Computed values

With MACE-MPA-0+D3(BJ) (machine-learned potential), we obtain for a neutral missing S atom (site 2 of 4) in MoSSe (P3m1, #156) (36 atoms per supercell, pure elements as reference) a defect formation energy of 3.1 eV.
With PET-OMAD-S (machine-learned potential), we obtain for a neutral missing Te atom in hafnium silicon telluride (P4/nmm, #129) (24 atoms per supercell, pure elements as reference) (remark: doubtful: it includes the strain energy of another functional's geometry) a defect formation energy of 2.9 eV.
Calculations on a neutral Sb interstitial in zinc-blende GaSb (F-43m) (32-atom cell, Sb-rich) with PET-OMat-S (machine-learned potential) yield a defect formation energy of 2.6 eV.
With MACE-MPA-0+D3(BJ) (machine-learned potential), we obtain for a neutral missing Zr atom (site 1 of 2) in HfZr2TiO8 (Pm, #6) (24 atoms per supercell, pure elements as reference) a defect formation energy of 15.4 eV.
With PET-OMat-S (machine-learned potential), we obtain for a neutral missing S atom in a sheet of molybdenum(IV) sulfide (36-atom supercell at -2.4% equibiaxial in-plane strain, sulfur-rich environment) a defect formation energy of 2.6 eV.
With optB88-vdW, we obtain for a neutral Ba vacancy in BaSrZrNbO6 (F-43m) (40-atom cell, from the pure elements) (remark: doubtful: it includes the strain energy of another functional's geometry) a defect formation energy of 2.7 eV.
With DFT-PBEsol, we obtain for a neutral missing In atom in In2GeSiO7 (Cm, #8) (33 atoms per supercell, pure elements as reference) a defect formation energy of 9.6 eV.
With DFT-PBE, we obtain for a neutral missing O atom (3-fold site) in NaLiTaNbO6 (R3, #146) (40 atoms per supercell, pure elements as reference) (remark: doubtful: it includes the strain energy of another functional's geometry) a defect formation energy of 6.0 eV.